First-principles data

Task: estimate the DFT-r2SCAN result for Hf2Ti4Sn3C3 (space group C2/c).
Answer: plasma frequency 3.78 eV, Fermi-surface rms average of vF 4.68 ×10⁵ m/s, figure of merit ρ0λ 17.2 ×10⁻¹⁶ Ω m², ωp,min 2.92 eV, ωp,max 4.14 eV and ρ0λ along the best axis 14.1 ×10⁻¹⁶ Ω m²

Q: What does DFT-r2SCAN give for BiMgTiO5 (space group P21/c)?
A: The per-atom electron population of the occupied O(2p) states is 5.0 and the band center ε_2p − EF of occupied O states is -3.03 eV.